Computed values

We ran HSE06 on La on Al's site next to Zr on Al's site in α-Al2O3 (R-3c) (charge +2, spin 1/2, about C1 symmetry, nucleus: O with 4 Al at 1.85 to 1.97 Å, 2.58 Å from the atom with the most spin) and found that its smallest-magnitude principal value of the ¹⁷O hyperfine tensor is 1.31 MHz, its intermediate-magnitude principal value of the ¹⁷O hyperfine tensor is 1.34 MHz, its largest-magnitude principal value of the ¹⁷O hyperfine tensor is -13.2 MHz and its core spin-polarisation contribution to A_iso(¹⁷O) is 3.80 MHz.